First-principles data

When In in place of Si at the interface of Ti5Si3(0001) on Si(111) (1.95×10¹⁴ per cm²) is calculated with HSE06 hybrid DFT (remark: another sort of site lies lower; the contact is strongly strained; an idealized interface; the same calculation in r2SCAN failed its lab check), the energy relative to the main interface site (in place of Si, in the interior of Si) is 1.77 eV, the energy relative to the main interface site (in place of Si, in the third atomic layer of Si) is 1.14 eV, the energy relative to the main interface site (in place of Si, in the second atomic layer of Si) is 0.00 eV and the energy relative to the main interface site (in place of Si, in the interior of Ti5Si3) is 1.93 eV. When interstitial H at the AlAs/GaAs(001) interface (1.56×10¹⁴/cm²) is calculated with r2SCAN meta-GGA (remark: a nearly equal site gives another shift), the energy relative to the main interface site (as an interstitial, in the interior of GaAs) is 0.07 eV, the energy relative to the main interface site (as an interstitial, in the interface) is 0.00 eV and the energy relative to the main interface site (as an interstitial, in the interior of AlAs) is -0.02 eV.